DFT results

Task: estimate the DFT-r2SCAN result for a Zn atom (bonded to 4 O; 2.61 Å from the defect) at interstitial H (charge -1; as H on metal; nearest metals Zn at 1.7 Å, Zn at 1.7 Å, Zn at 2.6 Å, Zn at 2.8 Å and Zn at 3.3 Å) in InGaZnO4 in the amorphous phase (remark: not checked against measurements; a learned potential made the glass; usually not the lowest form at this charge; includes a lasting rearrangement of the glass; without the cell's charged background, about 0.2 eV higher per unit of positive charge; with the core hole its sign may differ).
Answer: initial-state Zn 1s binding-energy shift (relative to its element's mean in the defect-free film) -0.18 eV and initial-state Zn 1s binding-energy shift (relative to the same atom without the defect) -0.11 eV